Simulation summary

harmonic transition-state theory on r2SCAN+rVV10//rev-vdW-DF2 run on elementary step SiH3N(CH3)2* + * → SiH2N(CH3)2* + H* on Mo(321) (remark: the same calculation in rev-vdW-DF2 missed its lab check on barriers; it probably has a faster way to split) finished: log10(k1/s⁻¹), forward step, T = 200 °C = 13.0, log10(k1/s⁻¹), forward step, T = 300 °C = 13.1, log10(k1/s⁻¹), forward step, T = 400 °C = 13.1, log10 kb (s⁻¹ per site, unit coverages) at 300 °C = 5.0, log10 of the reactive sticking coefficient at 300 °C = 0.0